Calculated properties

tetragonal KRu2S2 (No. 139) was studied in DFT-r2SCAN, where its calculated band gap equals 0.00 eV.
Within DFT-r2SCAN, tetragonal Mg15PtHf16N32 (001) (No. 115) is found to have a surface energy of 1.23 J/m2.
tetragonal Au8In7SnSe16 (No. 81) was studied in HSEsol, where its calculated band gap equals 1.41 eV.
Within DFT (LDA), orthorhombic Ti4AlB5 (No. 63) is found to have a shear modulus of 197 GPa and a Young's modulus of 453 GPa.
Within r2SCANh, triclinic ordered Na1.5Li0.5W2MoSe4 (No. 2) is found to have a magnetic moment of 0.00 μB/atom.
Within DFT-r2SCAN, monoclinic K4PtO5 (No. 5) is found to have a volume of 17.5 Å³/atom.
Within DFT-r2SCAN, cubic lithium fluoride (No. 225) is found to have a formation energy of -3.17 eV/atom. Experiment gives LiF (Fm-3m) a formation enthalpy of -616 kJ/mol, or -3.19 eV/atom (rock salt).
Within DFT-r2SCAN, tetragonal lanthanum oxybromide (No. 129) is found to have a magnetic moment of 0.00 μB/atom.
orthorhombic Cs2B3C13 (No. 65) was studied in DFT-r2SCAN, where its magnetic moment equals 0.00 μB/atom.
trigonal NaAgSc2O4 (No. 164) was studied in r2SCAN+rVV10, where its electrons' distance to the next band at their edge equals 1.68 eV, its holes' least distance to the next band, among the states near their edge equals 1.00 eV, its hole mass in the lightest direction equals 1.89 mₑ, its distance from the holes' edge to the other spin's equals 0.00 eV and its holes' distance to the next band at their edge equals 1.24 eV.
Within r2SCAN+rVV10, monoclinic NaCaHO (No. 11) is found to have a magnetic moment of 0.00 μB/atom.
tetragonal CrCo4GeB2 (No. 140) was studied in DFT-r2SCAN, where its volume equals 10.0 Å³/atom.
Within r2SCAN+rVV10, monoclinic Ba3SnP3 (No. 14) is found to have a volume of 31.4 Å³/atom.
Within DFT-r2SCAN, the (010) surface of BaCaZn (Cmcm) is found to have an adsorption energy of whole N2 in r2SCAN of -1.73 eV.
Within DFT-r2SCAN, monoclinic SrGd7Sc8HO15 (No. 8) is found to have a calculated band gap of 0.68 eV.
Within DD-r2SCANH with spin-orbit coupling, LaLuO3 (Pnma) is found to have a calculated band gap of 7.23 eV. Experimentally, LaLuO3 (Pnma) has an optical gap of 5.6 eV (perovskite).
monoclinic PtGe3O8 (No. 3) was studied in DFT-r2SCAN, where its volume equals 9.6 Å³/atom.
Within DFT-r2SCAN, BaSrCaH4F2 (I4mm) is found to have a bulk modulus of 45 GPa.
Pd2SbTe6 (R-3) was studied in r2SCAN+rVV10, where its shear modulus equals 26 GPa and its Young's modulus equals 68 GPa.
trigonal Zr9O2N4 (11-20) (No. 165) was studied in DFT-r2SCAN, where its work function equals 3.45 eV.
YPdIn2 (Cmcm) was studied in DFT-r2SCAN, where its bulk modulus equals 90 GPa.
Within DFT-r2SCAN, rhombohedral Ba2Pt3Ag6Cd8 (10-11) (No. 166) is found to have a surface energy of 0.74 J/m2.
TlZr4Te5 (P-6m2) was studied in r2SCAN+rVV10, where its mean surface energy of the equilibrium shape equals 0.66 J/m², its share of the equilibrium shape on its main form of face equals 54 %, its flatness of the equilibrium shape equals 2.55, its elongation of the equilibrium shape equals 1, its sphericity of the equilibrium shape equals 0.79 and its formation energy of a 5 nm particle equals -0.800 eV per atom.
Within r2SCAN+rVV10, monoclinic Mg4CdIn2Ga4O8(PO4)4 (No. 12) is found to have a volume of 10.8 Å³/atom.
Within DFT-r2SCAN, layered perovskite distrontium ruthenate (001) (remark: on (001), next to O and Sr) is found to have a barrier to splitting gaseous H2 in r2SCAN of 0.1 eV, a barrier to splitting adsorbed H2 in r2SCAN of 0.27 eV, a transition-state energy for splitting H2 in r2SCAN of 0.10 eV and an energy of H2's fragments side by side in r2SCAN of 0.09 eV.
Within DFT-r2SCAN, monoclinic ZrMoO5 (No. 15) is found to have a shear modulus of 29 GPa and a Young's modulus of 69 GPa.
Within r2SCAN+D4, trigonal AlGeTe (No. 164) is found to have a density of 4.45 g/cm³ and an energy above competing phases of -35 meV/atom.
Na2Si6O13 (C2/c) was studied in DFT-HSE06, where its calculated band gap equals 6.62 eV.
Ni5PdAl2 (P4/mmm) was studied in DFT-r2SCAN, where its formation energy equals -0.43 eV/atom.
The (011) surface of AgCr2F7 (Imma) was studied in DFT-r2SCAN (remark: may be polar), where its surface energy equals 1.15 J/m2.
Within r2SCAN+U+rVV10, Cu15Al16Si4O40 (Cm) is found to have a density of 4.44 g/cm³, an energy above competing phases of 64 meV/atom and a states at Fermi level of 0.08 per eV per atom.
trigonal KTh2Te2Se (01-13) (No. 164) was studied in DFT-r2SCAN, where its work function equals 2.32 eV.